compound & space group & theory & transverse elastic wave velocity in the polycrystal [km/s] & θ_D from elastic constants [K] \\
\hline
hexagonal LuThAl6 & P-6m2 & DFT (PBEsol) & 2.821 & 346.0 \\